{"compound": "c-elemental silicon", "method": "r2SCAN", "Hill shear modulus [GPa]": 69.39, "Hill-averaged Young's modulus [GPa]": 168.2, "elastic constant C11 [GPa]": 168.5, "elastic constant C12 [GPa]": 61.46, "elastic constant C44 [GPa]": 82.56, "measured": "shear modulus = 68.1 GPa (Voigt average of single-crystal constants), Young's modulus = 165 GPa, C11 = 166 GPa (diamond, single crystal, pure), C12 = 63.9 GPa (cubic, single crystal, 298 K), C44 = 79.6 GPa (cubic, single crystal, 298 K)"}